{"formula": "Ag2F5", "sg": "P-1", "case": "(1-10) surface, ending in Ag over 2 F, from the bulk band edges", "xc": "DFT-r2SCAN", "conduction band minimum below the vacuum level [eV]": 7.63}
{"formula": "ordered In₀.₇₅Al₀.₂₅As(100) surface", "sg": "P4̄3m", "case": "a half-occupied layer of In termination above 2 As, from the bulk band edges", "xc": "r2SCAN+rVV10", "conduction band minimum below the vacuum level [eV]": 4.15}
{"formula": "Gd2 Ge1 O5(001) surface", "sg": "Pnma", "case": "O termination above Gd, from the bulk band edges", "xc": "DFT-HSE06", "conduction band minimum below the vacuum level [eV]": 1.24}
{"formula": "SrGa2Te4", "sg": "Cccm", "case": "(011) surface, ending in 2 Te over SrGa2, from the bulk band edges", "xc": "DFT-HSE06", "conduction band minimum below the vacuum level [eV]": 4.70}
{"formula": "Ba3 Ir1 Mn2 O9(101̄4) surface", "sg": "R3̄m", "case": "a half-occupied layer of O termination above Mn₂O₂, from the bulk band edges", "xc": "DFT-r2SCAN", "conduction band minimum below the vacuum level [eV]": 5.27}
{"formula": "MgAgAs-type ScAuSn(311) surface", "case": "a half-occupied layer of Au termination above Sn, from the bulk band edges", "xc": "DFT-HSE06", "conduction band minimum below the vacuum level [eV]": 3.80}
{"formula": "SrHfGe2O7", "sg": "C2", "case": "(100) surface, ending in GeO over O, from the bulk band edges", "xc": "DFT-HSE06", "conduction band minimum below the vacuum level [eV]": 3.25}
{"formula": "La1 O11 Sr2 Ta3(001) surface", "sg": "Immm", "case": "Sr termination above 2 O, from the bulk band edges", "xc": "DFT-r2SCAN", "conduction band minimum below the vacuum level [eV]": 3.14}
{"formula": "Gd(NO3)(OH)2", "sg": "P21", "case": "(10-1) surface, ending in 2 O over H, from the bulk band edges", "xc": "DFT-HSE06", "conduction band minimum below the vacuum level [eV]": 2.53}
{"formula": "ordered Cd₀.₂Zn₀.₈Se₀.₈S₀.₂(152) surface", "sg": "Imm2", "case": "CdZn₄Se₄S termination above CdZn₄Se₄S, from the bulk band edges", "xc": "DFT-r2SCAN", "conduction band minimum below the vacuum level [eV]": 4.27}
{"formula": "Ca1 F8 Li1 U1(110) surface", "sg": "I4̄", "case": "F termination above F and F, from the bulk band edges", "xc": "r2SCAN+U", "conduction band minimum below the vacuum level [eV]": 6.90}
{"formula": "In2 O4 Sr1(100) surface", "sg": "Pnma", "case": "Sr termination above O, from the bulk band edges", "xc": "DFT-HSE06", "conduction band minimum below the vacuum level [eV]": 1.84}
{"formula": "Rb4Mg3H10", "sg": "Cmce", "case": "(010) surface, ending in RbH over Mg, from the bulk band edges", "xc": "DFT-HSE06", "conduction band minimum below the vacuum level [eV]": -0.37}
{"formula": "Ba2 S4 Si1(010) surface", "sg": "Pnma", "case": "a half-occupied layer of S termination above Ba₂SiS₂, from the bulk band edges", "xc": "DFT-HSE06", "conduction band minimum below the vacuum level [eV]": 2.19}
{"formula": "Ag3 F6 Mg1(001) surface", "sg": "P2₁/c", "case": "Ag termination above F, from the bulk band edges", "xc": "DFT-r2SCAN", "conduction band minimum below the vacuum level [eV]": 6.02}
{"formula": "MgGa2V3O8", "sg": "C2/m", "case": "(100) surface, ending in Ga over MgVO4, from the bulk band edges", "xc": "DFT-HSE06", "conduction band minimum below the vacuum level [eV]": 3.26}
{"formula": "cubic double perovskite Sr₂CrTaO₆(100) surface", "case": "CrTaO₄ termination above Sr₂O₂, from the bulk band edges", "xc": "r2SCAN+U", "conduction band minimum below the vacuum level [eV]": 2.55}
{"formula": "rocksalt YN(100) surface", "sg": "Fm3̄m", "case": "YN termination above YN, from the bulk band edges", "xc": "DFT-r2SCAN", "conduction band minimum below the vacuum level [eV]": 2.83}
{"formula": "Nb2 Pt1 Ru1 Sn2(101) surface", "sg": "I4̄2d", "case": "a half-occupied layer of Pt termination above NbSn and Pt, from the bulk band edges", "xc": "DFT-r2SCAN", "conduction band minimum below the vacuum level [eV]": 4.02}
{"formula": "ordered Sn₀.₁₂₅Ge₀.₈₇₅Te(112̄0) surface", "sg": "R3m", "case": "a half-occupied layer of Ge₄Te₄ termination above SnGe₃Te₄, from the bulk band edges", "xc": "r2SCAN+rVV10", "conduction band minimum below the vacuum level [eV]": 4.04}
{"formula": "Br3 Ni1 Rb1(112̄0) surface", "sg": "P6₃/mmc", "case": "a half-occupied layer of RbNiBr termination above Br, from the bulk band edges", "xc": "DFT-HSE06", "conduction band minimum below the vacuum level [eV]": 2.84}
{"formula": "Cd1 K2 Pb1(100) surface", "sg": "Cmcm", "case": "K termination above CdPb, from the bulk band edges", "xc": "DFT-HSE06", "conduction band minimum below the vacuum level [eV]": 1.88}
{"formula": "Cs1 Nb1 O8 P2(101) surface", "sg": "C2/m", "case": "O termination above O and 2 O, from the bulk band edges", "xc": "DFT-r2SCAN", "conduction band minimum below the vacuum level [eV]": 4.75}
{"formula": "Al8 Ge3 Sr14(0001) surface", "sg": "R3̄", "case": "a half-occupied layer of Sr termination above Al, from the bulk band edges", "xc": "DFT-HSE06", "conduction band minimum below the vacuum level [eV]": 2.47}